According to r2SCAN, the Sc-Pd-Al compound Sc5PdAl4 (#123) (at the lattice parameters of Sc5PdGa4) has a bulk modulus of 96 GPa.

According to evGW0@r2SCAN, K6H4ClF (C2/m) has a theoretical band gap of 6.72 eV.

According to HSEsol, Li2CaGe (lithium calcium germanide) (#225) has a volume of 17.5 Å³/atom.

At the PET-OMat-S (machine-learned potential) level, RhFeP2 (rhodium iron phosphide) (#11) shows a formation energy of -0.64 eV/atom.

At the r2SCAN level, CsGaCl3 (cesium gallium chloride) (#221) (Pm-3m starting model) shows a formation energy of -1.57 eV/atom.

At the r2SCAN+rVV10 level, Mo2ZrS3Te3 (#156) shows a volume of 23.1 Å³/atom.

According to r2SCAN+rVV10, the Fe-Co-Ni compound Fe5Co2Ni5 (#12) has a net magnetic moment of 1.79 μB/atom.

At the HSE06 level, Cd2Ta3O8 (C2/m) (on the lattice of Mg2Ta3O8) shows a density of states within about 0.4 eV of the Fermi level of 0.177 states/eV per atom.

At the SevenNet-0 (machine-learned potential) level, Ag6InGe (Fmmm) shows a lowest optical phonon at the zone centre (negative if imaginary) of 44.44 cm⁻¹.

At the PET-OMat-S (machine-learned potential) level, the Ti-Ta-Mn compound Ti3TaMn4 (#12) shows a bulk modulus of 179 GPa.

According to TASK, CaIn2O4 (calcium indate) (#139) has a mean electron effective mass of 0.28 m_e.

According to TASK, AuAl2S3I (#8) has a hole mass (harmonic mean over directions) of 1.664 m_e.